Formula  Space group  Functional  Result  expt.
AgGaGeTe4  I-4  HSE06+D3  theoretical electronic band gap 1.00 eV  -
barium aluminum sulfide BaAl$_2$S$_4$  No. 82  DFT-PBE  net spin moment 0.00 μB per atom  -
potassium tin bromide K$_2$SnBr$_6$  No. 146  r²SCAN+rVV10  ΔE$_f$ -1.26 eV/atom  K2SnBr6 (phase not stated): formation enthalpy -1.4026 eV/atom (298 K)
lithium beryllium arsenide LiBeAs  No. 160  DFT-r2SCAN  D$_{calc}$ 3.65 g cm⁻³; energy above the convex hull of competing phases 51 meV/atom; cohesive energy 3.28 eV/atom  LiBeAs (ZrSiS type, P4/nmm): density 3.41 g/cm³ (single crystal)
MnVO3(SO4)  P1  r²SCAN+U+rVV10  D$_{calc}$ 3.31 g cm⁻³; energy above the convex hull of competing phases 27 meV/atom  -
lanthanum zinc phosphide LaZn$_3$P$_3$  No. 194  DFT-PBE  volume per atom 20.8 Å^3/atom  -
Ni(NH$_3$)$_2$I$_2$  No. 8  r²SCAN+rVV10  D$_{calc}$ 3.57 g cm⁻³; cohesive energy 3.27 eV/atom  -
NaB2CN  Pbcm  G0W0 from r²SCAN, before the exciton  one-shot GW bandgap before subtracting the exciton binding energy 2.01 eV  -
Hf-Re-Tc compound Hf$_2$ReTc$_3$  No. 166  DFT-r2SCAN  net spin moment 0.00 μB per atom  -
Cs-Ag-Bi compound Cs$_3$Ag$_3$Bi$_2$  No. 166  r²SCAN+rVV10  volume per atom 37.3 Å^3/atom  -
Co$_3$O(PO$_4$)$_2$(OH)  No. 1  r²SCAN+U  largest atom-resolved magnetic moment 3.03 μB; magnetization 0.00 T; energy of the lowest non-ferromagnetic order relative to the ferromagnetic state -68 meV per magnetic atom  -
Hf$_2$GeO$_6$  No. 136  DFT-PBE  ΔE$_f$ -2.77 eV/atom  -
NH$_4$FeCl$_3$  No. 8  DFT-r2SCAN  ΔE$_f$ -0.81 eV/atom  -
TiVAs  I4/mmm  DFT-r2SCAN  D$_{calc}$ 6.48 g cm⁻³; energy above the convex hull of competing phases 15 meV/atom; cohesive energy 4.94 eV/atom  -
cubic Rb2GeF6  Fm-3m  DFT-r2SCAN  net spin moment 0.00 μB per atom  -
silver vanadium sulfide AgV$_3$S$_6$  No. 157  DFT-PBEsol  ΔE$_f$ -0.82 eV/atom  -